Computed values

Compound  Space group  Method  Density [g/cm³]  Signed distance to the hull of all other phases (positive above) [meV per atom]  E_coh [eV/atom]
Ca7Mn16BeAs16  Pm  r2SCAN meta-GGA  4.69  24  3.73